Computed values

r2SCAN meta-GGA predicts that Li3ScNi2 (P3) has a formation enthalpy of -0.16 eV/atom. r²SCAN+rVV10 gives ZrAsF (Pc, no. 7) a ρ of 6.00 g/cm^3, a signed distance to the hull of all other phases (positive above) of 66 meV/atom, a cohesive energy of the solid of 5.65 eV/atom and an electronic DOS g(EF) of 0.17 per eV per atom. r2SCAN meta-GGA predicts that Ba3CaGeN4 (P212121, no. 19) has a formation enthalpy of -0.78 eV/atom. r²SCAN+rVV10 predicts that Rb2LiSc3S6 (R3m, no. 160) has a net magnetization of 0.00 μB/atom. r²SCAN+rVV10 predicts that KYSn4S10 (C2/m) has a net magnetization of 0.00 μB/atom. r2SCAN meta-GGA predicts that NbMoMnB2(310) (P4/mbm, no. 127) has a vacuum work function of 4.17 eV. r2SCAN meta-GGA gives Sr5C2Te (Cm, no. 8) a ρ of 3.14 g/cm^3, a signed distance to the hull of all other phases (positive above) of 151 meV/atom, a cohesive energy of the solid of 3.74 eV/atom and an electronic DOS g(EF) of 0.59 per eV per atom. HSE06 hybrid DFT gives WMoSi4 (P4/mmm) a calculated band gap Eg of 0.00 eV.